Calculated properties

Formula & Symmetry & Theory & Result \\
\hline
trigonal SrGaGe$_2$ & P-3m1, no. 164 & r²SCAN & mean net atomic charge of Sr from Bader analysis 1.37 e; mean net atomic charge of Ga from Bader analysis 0.31 e; mean net atomic charge of Ge from Bader analysis -0.84 e \\
monoclinic BaSi$_2$TeO$_8$ & C2/m, no. 12 & r²SCAN & mean net atomic charge of Ba from Bader analysis 1.71 e; mean net atomic charge of Si from Bader analysis 3.31 e; mean net atomic charge of Te from Bader analysis 3.64 e; mean net atomic charge of O from Bader analysis -1.50 e \\
cubic Ho$_3$Os$_4$Si$_{13}$ & Pm-3n, no. 223 & r²SCAN & mean net atomic charge of Ho from Bader analysis 1.70 e; mean net atomic charge of Os from Bader analysis -1.84 e; mean net atomic charge of Si from Bader analysis 0.17 e \\
orthorhombic LuPd$_2$Ge & Pnma, no. 62 & r²SCAN & mean net atomic charge of Lu from Bader analysis 1.73 e; mean net atomic charge of Pd from Bader analysis -0.79 e; mean net atomic charge of Ge from Bader analysis -0.15 e \\
triclinic Li$_4$CrVTe$_2$O$_{12}$ & P1, no. 1 & r²SCAN & mean net atomic charge of Li from Bader analysis 0.90 e; mean net atomic charge of Cr from Bader analysis 1.94 e; mean net atomic charge of V from Bader analysis 2.38 e; mean net atomic charge of Te from Bader analysis 3.43 e; mean net atomic charge of O from Bader analysis -1.23 e \\
tetragonal Sc$_2$CuAl$_9$ & P4/mmm, no. 123 & r²SCAN & mean net atomic charge of Sc from Bader analysis 1.26 e; mean net atomic charge of Cu from Bader analysis -0.81 e; mean net atomic charge of Al from Bader analysis -0.19 e \\
Hf2IrPd & Fm-3m & r²SCAN & mean net atomic charge of Hf from Bader analysis 1.69 e; mean net atomic charge of Ir from Bader analysis -2.19 e; mean net atomic charge of Pd from Bader analysis -1.20 e \\
Sr5RhAg & P21/m & r²SCAN & mean net atomic charge of Sr from Bader analysis 0.92 e; mean net atomic charge of Rh from Bader analysis -2.51 e; mean net atomic charge of Ag from Bader analysis -2.10 e \\
triclinic C$_{15}$H$_{11}$N$_5$O & P-1, no. 2 & r2SCAN+rVV10 & mean net atomic charge of C from Bader analysis 0.14 e; mean net atomic charge of H from Bader analysis 0.09 e; mean net atomic charge of O from Bader analysis -0.34 e; mean net atomic charge of N from Bader analysis -0.54 e \\
Cs3Au3As2 & R-3m & r2SCAN+rVV10 & mean net atomic charge of Cs from Bader analysis 0.75 e; mean net atomic charge of Au from Bader analysis -0.41 e; mean net atomic charge of As from Bader analysis -0.51 e \\
monoclinic NbAsSe$_5$ & P2$_1$/m, no. 11 & r2SCAN+rVV10 & mean net atomic charge of Nb from Bader analysis 1.65 e; mean net atomic charge of As from Bader analysis 0.64 e; mean net atomic charge of Se from Bader analysis -0.46 e \\
trigonal MgCO$_3$ & P321, no. 150 & r²SCAN & mean net atomic charge of Mg from Bader analysis 1.78 e; mean net atomic charge of C from Bader analysis 2.39 e; mean net atomic charge of O from Bader analysis -1.39 e \\
monoclinic Rb$_3$PO$_4$·7H$_2$O & P2$_1$, no. 4 & r²SCAN & mean net atomic charge of Rb from Bader analysis 0.89 e; mean net atomic charge of H from Bader analysis 0.62 e; mean net atomic charge of P from Bader analysis 3.85 e; mean net atomic charge of O from Bader analysis -1.39 e \\
Sc2IrGa8 & P4/mmm & r²SCAN & mean net atomic charge of Sc from Bader analysis 1.43 e; mean net atomic charge of Ir from Bader analysis -1.47 e; mean net atomic charge of Ga from Bader analysis -0.17 e \\
BaY6Si3B6O24F2 & P3m1 & r²SCAN & mean net atomic charge of Ba from Bader analysis 1.66 e; mean net atomic charge of Y from Bader analysis 2.32 e; mean net atomic charge of Si from Bader analysis 3.32 e; mean net atomic charge of B from Bader analysis 2.43 e; mean net atomic charge of O from Bader analysis -1.60 e; mean net atomic charge of F from Bader analysis -0.83 e \\
hexagonal RbMnVO$_4$ & P6$_3$, no. 173 & r2SCAN+U & mean net atomic charge of Rb from Bader analysis 0.89 e; mean net atomic charge of Mn from Bader analysis 1.54 e; mean net atomic charge of V from Bader analysis 2.26 e; mean net atomic charge of O from Bader analysis -1.17 e \\
tetragonal Lu$_2$CoGa$_8$ & P4/mmm, no. 123 & r²SCAN & mean net atomic charge of Lu from Bader analysis 1.43 e; mean net atomic charge of Co from Bader analysis -0.57 e; mean net atomic charge of Ga from Bader analysis -0.29 e \\
orthorhombic Ca$_3$Au$_9$Ga$_2$ & Pnnm, no. 58 & r²SCAN & mean net atomic charge of Ca from Bader analysis 1.49 e; mean net atomic charge of Au from Bader analysis -0.61 e; mean net atomic charge of Ga from Bader analysis 0.51 e \\
rhombohedral Ta$_2$V$_3$Mo & R-3m, no. 166 & r²SCAN & mean net atomic charge of Ta from Bader analysis 0.44 e; mean net atomic charge of V from Bader analysis 0.17 e; mean net atomic charge of Mo from Bader analysis -1.38 e \\
tetragonal Rh$_4$AgZn$_5$ & P4/mmm, no. 123 & r²SCAN & mean net atomic charge of Rh from Bader analysis -0.50 e; mean net atomic charge of Ag from Bader analysis -0.20 e; mean net atomic charge of Zn from Bader analysis 0.44 e \\
tetragonal YPd$_2$Sb$_2$ & P4/nmm, no. 129 & r²SCAN & mean net atomic charge of Y from Bader analysis 1.77 e; mean net atomic charge of Pd from Bader analysis -0.76 e; mean net atomic charge of Sb from Bader analysis -0.13 e \\
triclinic Ni$_2$RhSe$_2$ & P-1, no. 2 & r²SCAN & mean net atomic charge of Ni from Bader analysis 0.32 e; mean net atomic charge of Rh from Bader analysis -0.01 e; mean net atomic charge of Se from Bader analysis -0.32 e \\
Ag2CuCoF6 & P21/c & r2SCAN+U & mean net atomic charge of Ag from Bader analysis 0.80 e; mean net atomic charge of Cu from Bader analysis 1.42 e; mean net atomic charge of Co from Bader analysis 1.55 e; mean net atomic charge of F from Bader analysis -0.76 e \\
monoclinic CoV$_2$Se$_4$ & C2/m, no. 12 & r²SCAN & mean net atomic charge of Co from Bader analysis 0.80 e; mean net atomic charge of V from Bader analysis 1.37 e; mean net atomic charge of Se from Bader analysis -0.88 e \\